Simulation summary

We ran r2SCAN on r2SCAN+rVV10 geometries on a surface Ir atom (bonded to H, O and 9 Ir; 1.2 Å below the adsorbate-free surface's top heavy atom; one of 2 alike) beside reacted trisilylamine (split into H4NSi3 (on Ir and O) and 5 × H (on Ir)) on (2×2) phase of fcc-site O on Ir(111) at 1/4 ML coverage (0.98 nm⁻² coverage) (remark: other products may be lower) and found that its atoms-in-molecules (AIM) charge on Ir in the ground state is 0.25 e and its net Bader charge of the core-ionized iridium atom, core-hole charge included is 0.08 e.